According to DFT-r2SCAN, an O atom (bonded to 2 In and 2 Zn; 3.06 Å from the defect) at interstitial H (charge -1; as a hydroxyl; nearest metals Zn at 2.4 Å, Zn at 2.5 Å, In at 2.6 Å, In at 2.6 Å and In at 2.7 Å) in amorphous indium gallium zinc oxide with an atomic ratio of In:Ga:Zn = 2:1:3 (remark: such values missed their lab check; a learned potential made the glass; metals trap two of the electrons, and in HSE06 such forms are almost never as stable as charge +1; includes a lasting rearrangement of the glass) has a NQCC C_Q for ¹⁷O of -0.78 MHz and an asymmetry η_Q of the quadrupole coupling tensor of 0.60.

At the DFT-r2SCAN level, an In atom (bonded to 5 O; 3.81 Å from the defect) at an O vacancy holding one H (charge -1; as H on metal; the missing O was bonded to 2 In and 1 Ga; nearest metals Ga at 1.6 Å, In at 2.3 Å, Ga at 3.3 Å, In at 3.6 Å and In at 3.7 Å) in amorphous InGaZnO4 of low density (4.75 g/cm³) (remark: such values missed their lab check, which had only other elements; a learned potential made the glass; metals trap two of the electrons, and in HSE06 such forms are almost never as stable as charge +1) shows a ¹¹⁵In NQCC (C_Q) of 233 MHz and an asymmetry η_Q of the quadrupole coupling tensor of 0.33.

According to HSE06 (partly with r2SCAN force constants) + T-matrix, an Y_B center in zinc blende BP (neutral, Y relaxed off-center) (remark: not checked against measurements; from a small supercell, whose images affect the defect strongly) has a frequency of resonant phonon scattering of 2.5 THz.

According to ωB97M-V/SMD//B3LYP-D4, the second intermediate in the aqueous cleavage of the Si-O bond of Si(OSiH3)F2-OSiH3 (a cluster model of SiO2) by water (3 further explicit waters, in pure water, associative path; at this point: adduct) has a Wiberg bond order between the central Si and the leaving O of 0.65, an intrinsic atomic orbital partial charge on the central silicon atom of 1.94 e and an intrinsic atomic orbital (IAO) charge of the departing oxygen of -1.01 e.